sodium titanium fluoride (NaTiF5) (C2/c)
functional: r2SCAN shifted to the HSE06 gap
direct optical absorption onset E_onset at 1 μm⁻¹: 6.86 eV
calculated absorption onset relative to the band gap: 0.55 eV
direct optical absorption onset E_onset at 10 μm⁻¹: 7.06 eV
direct absorption coefficient at 589 nm: 0.00 per μm
photovoltaic efficiency limit of a 0.5 μm film from direct optical transitions: 0.0 %

Rb2Pb2Si2O7 (P-3m1)
functional: r2SCAN shifted to the HSE06 gap
direct optical absorption onset E_onset at 1 μm⁻¹: 4.48 eV
calculated absorption onset relative to the band gap: 0.10 eV
direct optical absorption onset E_onset at 10 μm⁻¹: 4.60 eV
direct absorption coefficient at 589 nm: 0.00 per μm
photovoltaic efficiency limit of a 0.5 μm film from direct optical transitions: 0.0 %

BiMgO(AsO4) (P-1)
functional: r2SCAN shifted to the HSE06 gap+SOC
direct optical absorption onset E_onset at 1 μm⁻¹: 4.71 eV
calculated absorption onset relative to the band gap: 0.14 eV
direct optical absorption onset E_onset at 10 μm⁻¹: 5.03 eV
direct absorption coefficient at 589 nm: 0.00 per μm
photovoltaic efficiency limit of a 0.5 μm film from direct optical transitions: 0.0 %

SrCa2SnBr8 (P2/m)
functional: r2SCAN+rVV10 shifted to the HSE06 gap
direct optical absorption onset E_onset at 1 μm⁻¹: 3.99 eV
calculated absorption onset relative to the band gap: 0.01 eV
direct optical absorption onset E_onset at 10 μm⁻¹: 4.18 eV
direct absorption coefficient at 589 nm: 0.00 per μm
photovoltaic efficiency limit of a 0.5 μm film from direct optical transitions: 0.0 %